Relaxed structures from a DFT study of Bi on Cu's site at the 1/2⟨110⟩ 60° dislocation in Cu (Fm-3m)

They can include metastable forms and reference structures, such as a clean host or a free molecule. Learned potentials proposed many of the starting structures, and made any amorphous part.

The defect in the dipole's cell (BiCu629), relaxed in PBEsol with the first 426 atoms held:
630
Lattice="38.3183 0 -0.6299 1.134 24.7042 0.6525 0 0 7.559" pbc="T T T"
Cu 37.302 9.267 -0.253
Cu 19.851 2.97 -0.183
Cu 34.447 11.239 -0.177
Cu 31.819 0.883 -0.057
Cu 24.316 2.868 -0.147
Cu 28.772 2.868 -0.083
Cu 25.798 4.902 -0.086
Cu 21.376 4.965 -0.121
Cu 16.905 5.121 -0.135
Cu 22.924 6.986 -0.073
Cu 27.272 6.958 -0.053
Cu 31.613 7.018 -0.056
Cu 18.603 7.118 -0.092
Cu 35.933 7.139 -0.117
Cu 33.022 9.123 -0.106
Cu 36.321 1.027 0.007
Cu 33.232 2.956 -0.027
Cu 37.722 3.107 0.033
Cu 30.205 4.933 -0.049
Cu 34.618 5.036 -0.019
Cu 1.882 7.311 0.271
Cu 34.638 21.572 0.59
Cu 36.044 23.65 0.636
Cu 2.519 1.179 0.718
Cu 0.779 5.183 0.729
Cu 37.773 19.651 0.664
Cu 39.147 21.733 0.676
Cu 3.948 3.23 0.837
Cu 36.519 17.538 0.844
Cu 7.054 1.239 0.867
Cu 38.01 13.446 0.908
Cu 16.083 1.089 0.986
Cu 11.574 1.232 0.953
Cu 8.514 3.272 1.002
Cu 5.376 5.264 1.049
Cu 36.582 11.314 0.997
Cu 35.155 15.408 1.004
Cu 22.087 2.905 1.091
Cu 26.544 2.857 1.143
Cu 17.604 3.058 1.067
Cu 13.071 3.241 1.051
Cu 19.151 5.034 1.129
Cu 14.624 5.216 1.125
Cu 9.965 5.306 1.124
Cu 38.073 7.225 1.056
Cu 35.164 9.186 1.094
Cu 33.741 13.292 1.095
Cu 29.57 0.842 1.157
Cu 34.068 0.947 1.237
Cu 31.001 2.902 1.207
Cu 23.59 4.921 1.154
Cu 28.002 4.907 1.194
Cu 32.408 4.977 1.225
Cu 20.756 7.04 1.176
Cu 25.098 6.959 1.198
Cu 29.444 6.98 1.209
Cu 33.777 7.071 1.185
Cu 16.478 7.215 1.163
Cu 8.213 7.37 1.197
Cu 12.332 7.409 1.169
Cu 30.876 9.075 1.191
Cu 18.027 9.23 1.212
Cu 13.807 9.441 1.219
Cu 9.595 9.493 1.25
Cu 32.311 11.181 1.15
Cu 35.471 3.026 1.258
Cu 36.843 5.107 1.274
Cu 5.38 9.435 1.33
Cu 6.79 11.538 1.327
Cu 15.279 11.455 1.26
Cu 11.032 11.574 1.276
Cu 8.23 13.638 1.325
Cu 12.496 13.624 1.302
Cu 9.696 15.72 1.333
Cu 13.987 15.659 1.337
Cu 6.839 17.767 1.347
Cu 3.883 19.775 1.335
Cu 2.234 23.81 1.326
Cu 4.005 7.338 1.35
Cu 2.533 11.462 1.442
Cu 3.964 13.57 1.393
Cu 1.111 15.571 1.445
Cu 5.401 15.675 1.358
Cu 2.503 17.683 1.365
Cu 11.186 17.778 1.36
Cu 8.288 19.837 1.367
Cu 12.703 19.811 1.406
Cu 5.296 21.849 1.355
Cu 9.753 21.882 1.421
Cu 6.732 23.905 1.412
Cu 1.119 9.351 1.524
Cu 14.21 21.822 1.469
Cu 15.713 23.815 1.548
Cu 11.227 23.913 1.505
Cu 0.26 1.11 1.93
Cu 35.528 19.575 1.856
Cu 36.899 21.653 1.904
Cu 33.785 23.576 1.852
Cu 38.3 23.733 1.927
Cu 1.669 3.186 1.986
Cu 38.663 17.619 2.031
Cu 4.785 1.219 2.052
Cu 9.318 1.248 2.18
Cu 13.827 1.177 2.232
Cu 6.231 3.251 2.2
Cu 3.078 5.236 2.17
Cu 38.716 11.397 2.162
Cu 37.29 15.494 2.156
Cu 34.39 17.446 2.242
Cu 19.851 2.97 2.336
Cu 15.343 3.156 2.32
Cu 10.794 3.279 2.294
Cu 37.302 9.267 2.267
Cu 34.447 11.239 2.343
Cu 35.876 13.363 2.262
Cu 24.316 2.868 2.373
Cu 28.772 2.868 2.437
Cu 25.798 4.902 2.434
Cu 21.376 4.965 2.399
Cu 16.905 5.121 2.384
Cu 7.662 5.286 2.365
Cu 12.299 5.29 2.387
Cu 22.924 6.986 2.447
Cu 18.603 7.118 2.427
Cu 35.933 7.139 2.403
Cu 14.389 7.326 2.424
Cu 10.282 7.41 2.438
Cu 33.022 9.123 2.414
Cu 31.819 0.883 2.463
Cu 36.321 1.027 2.526
Cu 33.232 2.956 2.492
Cu 30.205 4.933 2.47
Cu 34.618 5.036 2.501
Cu 27.272 6.958 2.466
Cu 31.613 7.018 2.463
Cu 6.117 7.343 2.503
Cu 15.915 9.339 2.473
Cu 7.49 9.461 2.54
Cu 11.7 9.499 2.49
Cu 13.156 11.537 2.525
Cu 37.722 3.107 2.552
Cu 4.665 11.505 2.634
Cu 8.911 11.566 2.556
Cu 6.098 13.609 2.611
Cu 10.362 13.648 2.569
Cu 7.548 15.706 2.6
Cu 11.843 15.705 2.593
Cu 4.669 17.732 2.61
Cu 13.359 17.744 2.632
Cu 9.011 17.784 2.611
Cu 1.675 19.72 2.579
Cu 6.086 19.815 2.609
Cu 10.493 19.836 2.647
Cu 3.066 21.799 2.589
Cu 7.524 21.876 2.647
Cu 4.482 23.87 2.623
Cu 3.256 9.406 2.669
Cu 1.828 13.517 2.715
Cu 3.254 15.63 2.651
Cu 11.98 21.866 2.709
Cu 8.982 23.918 2.724
Cu 1.882 7.311 2.79
Cu 13.468 23.881 2.791
Cu 34.638 21.572 3.11
Cu 2.519 1.179 3.238
Cu 0.779 5.183 3.249
Cu 37.773 19.651 3.183
Cu 39.147 21.733 3.195
Cu 36.044 23.65 3.156
Cu 7.054 1.239 3.387
Cu 3.948 3.23 3.357
Cu 38.01 13.446 3.427
Cu 36.519 17.538 3.364
Cu 16.083 1.089 3.505
Cu 11.574 1.232 3.472
Cu 8.514 3.272 3.521
Cu 36.582 11.314 3.517
Cu 35.155 15.408 3.524
Cu 22.087 2.905 3.61
Cu 17.604 3.058 3.587
Cu 13.071 3.241 3.571
Cu 19.151 5.034 3.649
Cu 14.624 5.216 3.644
Cu 5.376 5.264 3.569
Cu 9.965 5.306 3.644
Cu 38.073 7.225 3.576
Cu 35.164 9.186 3.614
Cu 33.741 13.292 3.615
Cu 29.57 0.842 3.676
Cu 26.544 2.857 3.662
Cu 31.001 2.902 3.727
Cu 23.59 4.921 3.674
Cu 28.002 4.907 3.713
Cu 32.408 4.977 3.744
Cu 20.756 7.04 3.696
Cu 25.098 6.959 3.718
Cu 29.444 6.98 3.729
Cu 33.777 7.071 3.705
Cu 16.478 7.215 3.683
Cu 8.213 7.37 3.717
Cu 12.332 7.409 3.689
Cu 30.876 9.075 3.711
Cu 18.027 9.23 3.732
Cu 13.807 9.441 3.739
Cu 32.311 11.181 3.669
Cu 34.068 0.947 3.757
Cu 35.471 3.026 3.777
Cu 36.843 5.107 3.793
Cu 5.38 9.435 3.849
Cu 9.595 9.493 3.769
Cu 6.79 11.538 3.847
Cu 15.279 11.455 3.779
Cu 11.032 11.574 3.796
Cu 8.23 13.638 3.844
Cu 12.496 13.624 3.822
Cu 2.234 23.81 3.846
Cu 4.005 7.338 3.87
Cu 3.964 13.57 3.913
Cu 5.401 15.675 3.878
Cu 9.696 15.72 3.853
Cu 13.987 15.659 3.857
Cu 2.503 17.683 3.885
Cu 6.839 17.767 3.866
Cu 11.186 17.778 3.88
Cu 3.883 19.775 3.854
Cu 8.288 19.837 3.887
Cu 12.703 19.811 3.925
Cu 5.296 21.849 3.875
Cu 9.753 21.882 3.941
Cu 6.732 23.905 3.932
Cu 1.119 9.351 4.043
Cu 2.533 11.462 3.961
Cu 1.111 15.571 3.965
Cu 14.21 21.822 3.989
Cu 11.227 23.913 4.024
Cu 15.713 23.815 4.068
Cu 0.26 1.11 4.449
Cu 35.528 19.575 4.376
Cu 36.899 21.653 4.424
Cu 33.785 23.576 4.372
Cu 38.3 23.733 4.447
Cu 1.669 3.186 4.505
Cu 38.663 17.619 4.55
Cu 4.785 1.219 4.571
Cu 9.318 1.248 4.7
Cu 6.231 3.251 4.719
Cu 3.078 5.236 4.69
Cu 38.716 11.397 4.681
Cu 37.29 15.494 4.676
Cu 13.827 1.177 4.751
Cu 15.343 3.156 4.84
Cu 10.794 3.279 4.814
Cu 37.302 9.267 4.786
Cu 35.876 13.363 4.781
Cu 34.39 17.446 4.762
Cu 24.316 2.868 4.892
Cu 19.851 2.97 4.856
Cu 21.376 4.965 4.919
Cu 16.905 5.121 4.904
Cu 7.662 5.286 4.885
Cu 12.299 5.29 4.907
Cu 18.603 7.118 4.947
Cu 35.933 7.139 4.922
Cu 14.389 7.326 4.943
Cu 33.022 9.123 4.934
Cu 34.447 11.239 4.862
Cu 31.819 0.883 4.982
Cu 36.321 1.027 5.046
Cu 28.772 2.868 4.956
Cu 33.232 2.956 5.012
Cu 25.798 4.902 4.953
Cu 30.205 4.933 4.99
Cu 34.618 5.036 5.02
Cu 22.924 6.986 4.966
Cu 27.272 6.958 4.986
Cu 31.613 7.018 4.983
Cu 6.117 7.343 5.022
Cu 10.282 7.41 4.958
Cu 15.915 9.339 4.992
Cu 11.7 9.499 5.01
Cu 13.156 11.537 5.045
Cu 37.722 3.107 5.072
Cu 7.49 9.461 5.06
Cu 8.911 11.566 5.076
Cu 6.098 13.609 5.131
Cu 10.362 13.648 5.089
Cu 7.548 15.706 5.12
Cu 11.843 15.705 5.113
Cu 4.669 17.732 5.129
Cu 9.011 17.784 5.13
Cu 1.675 19.72 5.099
Cu 6.086 19.815 5.129
Cu 3.066 21.799 5.109
Cu 4.482 23.87 5.142
Cu 3.256 9.406 5.188
Cu 4.665 11.505 5.153
Cu 1.828 13.517 5.234
Cu 3.254 15.63 5.17
Cu 13.359 17.744 5.151
Cu 10.493 19.836 5.167
Cu 7.524 21.876 5.167
Cu 11.98 21.866 5.229
Cu 8.982 23.918 5.244
Cu 1.882 7.311 5.31
Cu 13.468 23.881 5.311
Cu 34.638 21.571 5.63
Cu 37.773 19.651 5.703
Cu 39.147 21.733 5.715
Cu 36.044 23.65 5.675
Cu 2.519 1.179 5.758
Cu 0.779 5.183 5.768
Cu 7.054 1.239 5.907
Cu 3.948 3.23 5.877
Cu 38.01 13.446 5.947
Cu 36.519 17.538 5.883
Cu 16.083 1.089 6.025
Cu 11.574 1.232 5.992
Cu 8.514 3.272 6.041
Cu 36.582 11.314 6.036
Cu 35.155 15.408 6.043
Cu 22.087 2.905 6.13
Cu 17.604 3.058 6.107
Cu 13.071 3.241 6.09
Cu 5.376 5.264 6.088
Cu 38.073 7.225 6.096
Cu 35.164 9.186 6.133
Cu 33.741 13.292 6.134
Cu 29.57 0.842 6.196
Cu 26.544 2.857 6.182
Cu 31.001 2.902 6.247
Cu 23.59 4.921 6.194
Cu 28.002 4.907 6.233
Cu 19.151 5.034 6.168
Cu 14.624 5.216 6.164
Cu 9.965 5.306 6.164
Cu 20.756 7.04 6.215
Cu 25.098 6.959 6.237
Cu 29.444 6.98 6.249
Cu 33.777 7.071 6.224
Cu 16.478 7.215 6.202
Cu 8.213 7.37 6.236
Cu 12.332 7.409 6.209
Cu 30.876 9.075 6.231
Cu 32.311 11.181 6.189
Cu 34.068 0.947 6.277
Cu 35.471 3.026 6.297
Cu 32.408 4.977 6.264
Cu 36.843 5.107 6.313
Cu 18.027 9.23 6.251
Cu 13.807 9.441 6.258
Cu 9.595 9.493 6.289
Cu 15.279 11.455 6.299
Cu 11.032 11.574 6.316
Cu 12.496 13.624 6.342
Cu 4.005 7.338 6.389
Cu 5.38 9.435 6.369
Cu 6.79 11.538 6.367
Cu 3.964 13.57 6.433
Cu 8.23 13.638 6.364
Cu 5.401 15.675 6.397
Cu 9.696 15.72 6.373
Cu 13.987 15.659 6.377
Cu 2.503 17.683 6.404
Cu 6.839 17.767 6.386
Cu 11.186 17.778 6.4
Cu 3.883 19.775 6.374
Cu 8.288 19.837 6.406
Cu 12.703 19.811 6.445
Cu 5.296 21.849 6.395
Cu 2.234 23.81 6.365
Cu 2.533 11.462 6.481
Cu 1.111 15.571 6.484
Cu 14.21 21.822 6.509
Cu 9.753 21.882 6.461
Cu 6.732 23.905 6.452
Cu 11.227 23.913 6.544
Cu 1.119 9.351 6.563
Cu 15.713 23.815 6.588
Cu 35.528 19.575 6.895
Cu 36.899 21.653 6.944
Cu 33.785 23.576 6.892
Cu 0.26 1.11 6.969
Cu 1.669 3.186 7.025
Cu 38.3 23.733 6.966
Cu 4.785 1.219 7.091
Cu 38.663 17.619 7.07
Cu 9.318 1.248 7.22
Cu 6.231 3.251 7.239
Cu 3.078 5.236 7.209
Cu 38.716 11.397 7.201
Cu 37.29 15.494 7.196
Cu 13.827 1.177 7.271
Cu 10.794 3.279 7.334
Cu 35.876 13.363 7.301
Cu 34.39 17.446 7.281
Cu 15.343 3.156 7.359
Cu 7.662 5.286 7.405
Cu 12.299 5.29 7.426
Cu 6.117 7.343 7.542
Cu 14.389 7.326 7.463
Cu 10.282 7.41 7.478
Cu 15.915 9.339 7.512
Cu 11.7 9.499 7.53
Cu 7.49 9.461 7.58
Cu 13.156 11.537 7.565
Cu 8.911 11.566 7.595
Cu 10.362 13.648 7.61
Cu 7.548 15.706 7.64
Cu 11.843 15.705 7.633
Cu 4.669 17.732 7.649
Cu 1.675 19.72 7.619
Cu 6.086 19.815 7.648
Cu 3.066 21.799 7.628
Cu 3.256 9.406 7.708
Cu 4.665 11.505 7.673
Cu 6.098 13.609 7.651
Cu 3.254 15.63 7.69
Cu 13.359 17.744 7.671
Cu 9.011 17.784 7.651
Cu 10.493 19.836 7.686
Cu 7.524 21.876 7.688
Cu 11.98 21.866 7.75
Cu 4.482 23.87 7.662
Cu 1.828 13.517 7.754
Cu 8.982 23.918 7.763
Cu 13.468 23.881 7.83
Cu 18.333 0.996 -0.263
Cu 27.329 0.832 -0.154
Cu 22.831 0.861 -0.227
Cu 30.179 11.135 -0.065
Cu 31.611 13.24 -0.094
Cu 24.434 9.018 -0.038
Cu 28.731 9.036 -0.049
Cu 20.151 9.13 -0.044
Cu 21.644 11.143 -0.005
Cu 25.915 11.071 -0.019
Cu 23.114 13.155 0.029
Cu 27.367 13.161 -0.011
Cu 28.793 15.279 0.001
Cu 30.186 17.396 0.028
Cu 24.592 15.142 0.087
Cu 26.099 17.302 0.171
Cu 21.703 17.378 0.201
Cu 28.666 19.459 0.197
Cu 20.959 21.578 0.245
Cu 24.065 19.638 0.261
Cu 25.572 21.519 0.275
Cu 22.466 23.58 0.326
Cu 33.244 19.516 0.43
Cu 30.091 21.495 0.378
Cu 27.013 23.517 0.391
Cu 31.529 23.53 0.525
Cu 20.58 0.923 1.008
Cu 25.08 0.832 1.063
Cu 26.585 9.011 1.22
Cu 22.288 9.061 1.221
Cu 28.048 11.096 1.223
Cu 29.488 13.202 1.214
Cu 30.904 15.306 1.205
Cu 32.284 17.402 1.164
Cu 23.78 11.09 1.252
Cu 19.519 11.241 1.255
Cu 25.253 13.125 1.282
Cu 20.992 13.256 1.293
Cu 16.745 13.462 1.299
Cu 26.703 15.216 1.305
Cu 22.456 15.277 1.332
Cu 18.218 15.47 1.342
Cu 28.119 17.371 1.363
Cu 19.692 17.489 1.417
Cu 15.5 17.685 1.382
Cu 21.715 19.531 1.441
Cu 26.382 19.452 1.44
Cu 17.152 19.688 1.429
Cu 23.902 17.375 1.458
Cu 30.95 19.483 1.523
Cu 23.221 21.559 1.526
Cu 18.698 21.661 1.493
Cu 27.817 21.483 1.571
Cu 24.738 23.526 1.617
Cu 20.211 23.639 1.574
Cu 32.369 21.518 1.747
Cu 29.264 23.511 1.709
Cu 22.832 0.862 2.292
Cu 18.334 0.995 2.257
Cu 27.324 0.826 2.365
Cu 31.611 13.241 2.427
Cu 33.024 15.342 2.38
Cu 24.435 9.02 2.482
Cu 28.732 9.035 2.471
Cu 20.152 9.135 2.475
Cu 25.919 11.067 2.501
Cu 30.178 11.136 2.455
Cu 21.648 11.159 2.513
Cu 17.398 11.347 2.516
Cu 23.122 13.188 2.543
Cu 27.377 13.154 2.511
Cu 28.805 15.271 2.521
Cu 30.198 17.396 2.548
Cu 18.87 13.356 2.555
Cu 14.622 13.558 2.56
Cu 24.582 15.237 2.57
Cu 20.338 15.368 2.595
Cu 16.104 15.576 2.6
Cu 26.015 17.33 2.625
Cu 21.798 17.4 2.656
Cu 17.611 17.596 2.653
Cu 24.038 19.51 2.698
Cu 28.678 19.467 2.713
Cu 19.409 19.604 2.695
Cu 14.921 19.763 2.681
Cu 16.448 21.751 2.744
Cu 25.528 21.483 2.8
Cu 20.952 21.581 2.763
Cu 22.459 23.591 2.844
Cu 17.961 23.726 2.823
Cu 30.095 21.499 2.897
Cu 26.997 23.501 2.911
Cu 33.244 19.516 2.95
Cu 31.53 23.531 3.044
Cu 20.58 0.922 3.53
Cu 25.079 0.832 3.581
Cu 26.585 9.011 3.741
Cu 22.288 9.063 3.737
Cu 28.049 11.094 3.745
Cu 29.489 13.202 3.739
Cu 30.905 15.306 3.729
Cu 32.286 17.402 3.686
Cu 23.78 11.094 3.767
Cu 19.519 11.24 3.774
Cu 25.253 13.132 3.78
Cu 20.991 13.255 3.81
Cu 16.745 13.462 3.816
Cu 26.702 15.224 3.801
Cu 22.455 15.276 3.839
Cu 23.91 17.354 3.832
Cu 28.118 17.371 3.843
Cu 18.217 15.469 3.857
Cu 19.694 17.487 3.898
Cu 15.5 17.685 3.905
Cu 26.389 19.451 3.947
Cu 21.718 19.53 3.957
Cu 30.95 19.483 4.045
Cu 17.152 19.688 3.951
Cu 23.211 21.574 4.012
Cu 18.697 21.66 4.016
Cu 27.822 21.483 4.085
Cu 24.736 23.53 4.135
Cu 20.211 23.638 4.096
Cu 29.266 23.511 4.227
Cu 32.37 21.519 4.267
Cu 22.831 0.863 4.812
Cu 18.333 0.995 4.777
Cu 27.329 0.832 4.885
Cu 31.612 13.24 4.947
Cu 33.024 15.341 4.901
Cu 24.434 9.02 5
Cu 28.732 9.034 4.992
Cu 20.15 9.13 4.993
Cu 21.643 11.146 5.031
Cu 25.916 11.072 5.02
Cu 30.179 11.135 4.975
Cu 17.394 11.343 5.035
Cu 27.367 13.162 5.029
Cu 28.793 15.279 5.041
Cu 23.114 13.161 5.058
Cu 18.859 13.343 5.073
Cu 14.622 13.558 5.079
Cu 24.593 15.154 5.052
Cu 20.316 15.339 5.111
Cu 16.106 15.576 5.119
Cu 26.098 17.297 5.076
Cu 21.704 17.363 5.111
Cu 30.186 17.396 5.068
Cu 24.081 19.655 5.134
Cu 17.622 17.593 5.172
Cu 28.671 19.46 5.231
Cu 19.411 19.59 5.211
Cu 14.92 19.764 5.2
Cu 25.576 21.524 5.322
Cu 20.958 21.579 5.28
Cu 16.448 21.751 5.264
Cu 17.961 23.725 5.343
Cu 30.095 21.497 5.415
Cu 27.013 23.518 5.432
Cu 22.465 23.583 5.368
Cu 33.243 19.516 5.471
Cu 31.531 23.531 5.564
Cu 20.58 0.92 6.05
Cu 25.08 0.835 6.101
Cu 30.9 15.306 6.247
Cu 32.281 17.401 6.205
Cu 26.584 9.013 6.26
Cu 22.287 9.058 6.258
Cu 23.777 11.085 6.289
Cu 28.047 11.098 6.263
Cu 19.513 11.229 6.294
Cu 25.246 13.126 6.309
Cu 20.975 13.223 6.332
Cu 29.486 13.204 6.256
Cu 16.742 13.461 6.337
Cu 26.692 15.225 6.333
Cu 22.415 15.188 6.363
Cu 18.215 15.467 6.38
Bi 23.9 17.438 6.424
Cu 28.104 17.373 6.382
Cu 19.705 17.48 6.436
Cu 15.502 17.685 6.423
Cu 21.666 19.531 6.478
Cu 26.406 19.453 6.473
Cu 17.152 19.687 6.469
Cu 23.227 21.549 6.546
Cu 18.699 21.657 6.534
Cu 30.945 19.481 6.564
Cu 27.832 21.489 6.607
Cu 20.212 23.636 6.615
Cu 24.737 23.533 6.654
Cu 29.271 23.514 6.748
Cu 32.367 21.518 6.787
Cu 33.024 15.341 7.419
Cu 17.394 11.343 7.556
Cu 18.86 13.345 7.596
Cu 14.622 13.558 7.599
Cu 20.321 15.344 7.638
Cu 16.106 15.577 7.64
Cu 17.622 17.594 7.691
Cu 19.41 19.591 7.737
Cu 14.92 19.764 7.719
Cu 16.448 21.751 7.783
Cu 17.961 23.726 7.862
